First-principles data

hybrid DFT (HSE06) gives LiHCl2 in No. 58 a calculated min. direct gap of 7.62 eV.